Simulation summary

LDA predicts that the Ge2O6Ti (001) surface [C2, No. 5] (17.3 Å film) (remark: doubtful: it includes the strain energy of another functional's geometry) has a surface energy per unit area of 0.58 J m-2.
SevenNet-0 (machine-learned potential) gives the rutile IrO2 (110) surface (16.0 Å film) a surface energy per unit area of 0.94 J m-2.
PBEsol+D3 gives the AuCuSb2 (10-10) surface [P-3m1, No. 164] (7.4 Å film) (remark: doubtful: it includes the strain energy of another functional's geometry) a surface energy per unit area of 0.96 J m-2.
r²SCAN gives the GeSiTi (001) surface [C2/c, No. 15] (4.4 Å film) a surface energy per unit area of 1.63 J m-2.
PBEsol predicts that the Al2As2BGaSb2 (010) surface [Cm, No. 8] (10.0 Å film) has a surface energy per unit area of 0.63 J m-2.
PBEsol predicts that the (11-20) surface of wurtzite AlAs [P63mc] (10.1 Å film) (remark: doubtful: it includes the strain energy of another functional's geometry) has a surface energy per unit area of 0.72 J m-2.
PET-OMat-S (machine-learned potential) predicts that the MoNi4V (100) surface [C2/m, No. 12] (6.3 Å film) has a surface energy per unit area of 2.35 J m-2.
PBEsol gives the (11-20) surface of MgZrSb2 [R-3m] (6.0 Å film) a surface energy per unit area of 1.01 J m-2.
PBE predicts that the (11-20) surface of ZrMoN2 [P-6m2] (7.3 Å film) (remark: doubtful: it includes the strain energy of another functional's geometry) has a surface energy per unit area of 2.05 J m-2.
PBEsol predicts that the zinc-blende SZn (110) surface [F-43m, No. 216] (3.8 Å film) has a surface energy per unit area of 0.44 J m-2.
PET-MAD-S 1.6 (machine-learned potential) gives the AlAs2In2P (010) surface [Cm, No. 8] (4.2 Å film) a surface energy per unit area of 0.57 J m-2.
MACE-MPA-0 (machine-learned potential) gives the AsO6PbSb (11-20) surface [P312, No. 149] (7.8 Å film) a surface energy per unit area of 0.75 J m-2.
PBE gives the (110) surface of CdSiBi2 [I-42d] (4.6 Å film) (remark: doubtful: it includes the strain energy of another functional's geometry) a surface energy per unit area of 0.32 J m-2.
MEAM (force field) gives the Ni3Pd (100) surface [Pmmn, No. 59] (6.3 Å film) a surface energy per unit area of 1.49 J m-2.
PBE predicts that the (001) surface of C11b NbSi2 [I4/mmm] (8.2 Å film) (remark: doubtful: it includes the strain energy of another functional's geometry) has a surface energy per unit area of 1.79 J m-2.
PBEsol gives the (11-20) surface of LaAlH6 [R-3m] (12.9 Å film) a surface energy per unit area of 0.55 J m-2.
WC gives the Co2Si2Zr (100) surface [I4/mmm, No. 139] (3.7 Å film) (remark: doubtful: it includes the strain energy of another functional's geometry) a surface energy per unit area of 2.78 J m-2.
SevenNet-0 (machine-learned potential) gives the (001) surface of CsSi [Cmcm] (11.7 Å film) a surface energy per unit area of 0.33 J m-2.
r²SCAN gives the AlAs3In2 (100) surface [I-4m2, No. 119] (8.4 Å film) a surface energy per unit area of 0.65 J m-2.
PBE gives the Pb2SeSnTe2 (10-10) surface [P-3m1, No. 164] (15.7 Å film) a surface energy per unit area of 0.29 J m-2.
PET-OMat-S (machine-learned potential) gives the AlGaInP3 (010) surface [Cm, No. 8] (7.9 Å film) a surface energy per unit area of 0.71 J m-2.
PBEsol gives the (11-20) surface of NiCu [P-6m2] (6.2 Å film) a surface energy per unit area of 2.36 J m-2.
PBEsol predicts that the (100) surface of TaW2Si6 [C2/m] (4.0 Å film) has a surface energy per unit area of 2.34 J m-2.
PET-OMAD-S (machine-learned potential) predicts that the (010) surface of HfZrSi4 [Amm2] (7.4 Å film) has a surface energy per unit area of 1.99 J m-2.